Simulation summary

CaPdP in P6_3/mmc, lattice parameters set to SrPdP values by GGA-PBEsol -> density of electronic states g(E) within roughly 0.2 eV on either side of the Fermi level 0.528 states/eV per atom, modulus of rigidity (Hill average) 28.15 GPa, Young's modulus (Voigt–Reuss–Hill average) 73.06 GPa, elastic tensor component C11 141.9 GPa, elastic tensor component C12 79.09 GPa, elastic tensor component C13 18.60 GPa
CuZr in Pm-3m, uniaxial strain ∥ [111]: +1.5% by AM05 -> density of electronic states g(E) within roughly 0.2 eV on either side of the Fermi level 1.372 states/eV per atom, average Fermi velocity 3.011 10⁵ m/s